Simulation summary

Within HSE06 on r2SCAN+rVV10 geometries, zinc blende AlN doped with 29.2% Sc on the cation sites (zero stress, one Al₃₄Sc₁₄N₄₈ special quasirandom structure (SQS)) (remark: not checked against measurements) is found to have an energy difference from the wurtzite phase, E − E_wurtzite of 110.3 meV per formula unit.
zinc blende ZnO doped with 41.7% Cd on the cation sites (zero stress, one Zn₂₈Cd₂₀O₄₈ special quasirandom structure (SQS)) was studied in HSE06 on r2SCAN+rVV10 geometries (remark: not checked against measurements), where its energy difference from the wurtzite phase, E − E_wurtzite equals 17.4 meV per formula unit.
layered hexagonal phase of AlN with a chromium cation fraction of 33.3%, constrained to stay flat (zero stress, one Al₃₂Cr₁₆N₄₈ special quasirandom structure (SQS)) was studied in DFT (r2SCAN) (remark: not checked against measurements; a structure has almost no gap, so the k-mesh may be too coarse; an electronic state is unsure; sensitive to the k-mesh or electronic state), where its energy difference from the wurtzite phase, E − E_wurtzite equals 33.2 meV per formula unit.
Within DFT-PBEsol, zinc blende Al₀.₇₅Sc₀.₂₅N doped with 50% Ga on the cation sites (zero stress, one Ga₂₄Sc₁₂Al₁₂N₄₈ special quasirandom structure (SQS)) (remark: not checked against measurements) is found to have an energy difference from the wurtzite phase, E − E_wurtzite of 60.5 meV per formula unit.
rock salt AlN with Ca on 12.5% of the cation sites and Zr on 12.5% of the cation sites (stress-free, one quasi-random Al36Ca6Zr6N48 cell) was studied in DFT (LDA) (remark: the same calculation in r2SCAN+rVV10 missed its lab check), where its energy difference from the wurtzite phase, E − E_wurtzite equals 147.3 meV per formula unit.
Within DFT-PBEsol, sphalerite-type Al₀.₆₇Sc₀.₃₃N with 8.33% Ca occupancy of the cation sites and 8.33% O occupancy of the anion sites (zero stress, one Al₂₈Sc₁₆Ca₄N₄₄O₄ special quasirandom structure (SQS)) (remark: not checked against measurements) is found to have an energy difference from the wurtzite phase, E − E_wurtzite of 134.0 meV per formula unit.
layered hexagonal phase of Ga₀.₇₅Sc₀.₂₅N with an indium cation fraction of 12.5%, constrained to stay flat (zero stress, one Ga₃₀Sc₁₂In₆N₄₈ special quasirandom structure (SQS)) was studied in DFT-PBEsol (remark: not checked against measurements), where its energy difference from the wurtzite phase, E − E_wurtzite equals 231.4 meV per formula unit.
Within DFT-PBEsol, layered hexagonal (held flat) Al0.75Sc0.25N with compensating vacancies on 4.17% of the cation sites and compensating vacancies on 4.17% of the N sites (stress-free, one quasi-random Al34Sc12N46 cell) (remark: not checked against measurements) is found to have an energy difference from the wurtzite phase, E − E_wurtzite of 38.7 meV per formula unit.
Within DFT (r2SCAN), zinc blende Al₀.₇₅Sc₀.₂₅N doped with 2.08% Gd on the cation sites (zero stress, one Al₃₅Sc₁₂GdN₄₈ special quasirandom structure (SQS)) (remark: not checked against measurements) is found to have an energy difference from the wurtzite phase, E − E_wurtzite of 106.8 meV per formula unit.
sphalerite-structure GaN:(Sr,Sn) with 8.33 at.% Sr and 8.33 at.% Sn relative to all cations (zero stress, one Ga₄₀Sr₄Sn₄N₄₈ special quasirandom structure (SQS)) was studied in r2SCAN+rVV10 (remark: not checked against measurements), where its energy difference from the wurtzite phase, E − E_wurtzite equals 16.2 meV per formula unit.
B1-phase AlN with Ca occupying 4.17% and Ti occupying 4.17% of cation sites (zero stress, one Al₄₄Ca₂Ti₂N₄₈ special quasirandom structure (SQS)) was studied in r2SCAN+rVV10 (remark: this method missed its lab check), where its energy difference from the wurtzite phase, E − E_wurtzite equals 287.4 meV per formula unit.
Within HSE06 on r2SCAN+rVV10 geometries, layered hexagonal (held flat) AlN with Zn on 8.33% of the cation sites and Hf on 8.33% of the cation sites (stress-free, one quasi-random Al40Zn4Hf4N48 cell) (remark: not checked against measurements) is found to have an energy difference from the wurtzite phase, E − E_wurtzite of 183.4 meV per formula unit.